Computed values

## RbInO [C2/m]
r2SCAN+rVV10 results
electron effective mass at 12° from [10−1]: 0.36 m_0
electron effective mass at 29° from [101]: 0.45 m_0
m<sub>e</sub>* along b: 0.57 m_0

## NaCeSeS [R3m]
r2SCAN+rVV10 results
ab-plane effective electron mass: 4.9 m_0
electron effective mass along c: 3.3 m_0

## C<sub>16</sub>H<sub>6</sub>AuCuF<sub>10</sub>N<sub>2</sub> [P1]
r2SCAN+rVV10 results
m<sub>e</sub>* (6° from [100]): 0.73 m_0
m<sub>e</sub>* (10° from [001]): 1.4 m_0
electron effective mass at 10° from the normal to the ac plane: 3.1 m_0

## NH<sub>4</sub>Eu(SO<sub>4</sub>)<sub>2</sub> [P2<sub>1</sub>/c]
r2SCAN+rVV10 results
m<sub>e</sub>* along b: 31 m_0

## Ba2ReO5(OH) [Cm]
r2SCAN results
m<sub>e</sub>* along b: 1.6 m_0
m<sub>e</sub>* (12° from [001]): 1.9 m_0
electron effective mass m* along a direction tilted 12° from the reciprocal axis a*: 2.1 m_0

## sodium calcium cerium oxide NaCa<sub>2</sub>CeO<sub>4</sub> [I4/mmm]
r2SCAN+U results
ab-plane effective electron mass: 0.90 m_0
electron effective mass along c: 0.58 m_0

## MgMn<sub>4</sub>Ta<sub>4</sub>Nb<sub>4</sub>O<sub>24</sub> [P2]
r2SCAN+U results
electron effective mass at 4° from [10−1]: 11 m_0
electron effective mass m* along a direction tilted 23° from the reciprocal axis a*: 19 m_0
m<sub>e</sub>* along b: 33 m_0

## Cs3RbRe2O8 [C2/m]
r2SCAN results
m<sub>e</sub>* along b: 6.1 m_0
m<sub>e</sub>* (2° from [001]): 7.5 m_0
electron effective mass m* along a direction tilted 2° from the reciprocal axis a*: 29 m_0